First-principles data

r2SCAN run on TiNb₂CN₂ (space group Amm2) finished: volume per atom = 10.7 Å³/atom
r2SCAN run on CaTa2O6 (space group P-31m) finished: ρ = 6.874 g/cm³, nearest-neighbor distance averaged over all atoms = 2.038 Å, lattice parameter a = 5.288 Å, c-axis length = 4.966 Å, average nearest-neighbor distance at the 6-coordinate Ca site = 2.409 Å
PBEsol+D3(BJ) run on NaIF₂ (space group P6₃/mmc) finished: enthalpy of formation = -1.98 eV per atom
PBEsol run on Cr₂Se₃ (space group R-3c) finished: softest optical mode frequency at q = 0 (negative if unstable) = 110.1 cm⁻¹
r2SCAN run on LaSO₃Cl (space group P2₁/m) finished: ρ = 3.102 g/cm³, nearest-neighbor distance averaged over all atoms = 1.887 Å, lattice parameter a = 5.653 Å, length of lattice vector b = 7.241 Å, c-axis length = 6.671 Å, cell angle beta (conventional cell) = 93.90 °
r2SCAN run on Co2HfGa (space group P4/mmm), -1.5% biaxial strain in the (001) plane finished: lattice parameter a = 3.970 Å, c-axis length = 3.355 Å, ρ = 11.50 g/cm³, nearest-neighbor distance averaged over all atoms = 2.599 Å, minimum distance from Ga to its nearest neighbors = 2.599 Å, maximum first-shell bond length around gallium = 2.807 Å
PBEsol run on In5As4Sb (space group I-4m2), +0.8% uniaxial strain along [001] finished: softest optical mode frequency at q = 0 (negative if unstable) = 34.79 cm⁻¹
PBEsol run on BSi2As (space group I-42d), -1.5% biaxial strain in the (001) plane finished: volume per atom = 15.8 Å³/atom
r2SCAN run on Rb2ZrClI3Br2 (space group Cm), +2% uniaxial strain along [001] finished: maximum first-shell bond length around zirconium = 2.896 Å, average lateral strain = -0.465 %
PBEsol run on Pd2P (space group Fm-3m) finished: bulk modulus = 183 GPa
PBEsol run on ZrRuGa (space group P-62m) finished: softest optical mode frequency at q = 0 (negative if unstable) = 105.4 cm⁻¹, phonon-induced electrical resistivity parallel to the basal plane at 300 K = 85.37 μΩ·cm, ρph(300 K) along c = 52.88 μΩ·cm, electron-phonon coupling constant λ = 0.289, mean free path le of conduction electrons at 300 K = 6.055 nm
SevenNet-0 (machine-learned potential) run on Mg2CoSn (space group P63/mmc), +1% uniaxial strain along [11-20] finished: volume per atom = 18.2 Å³/atom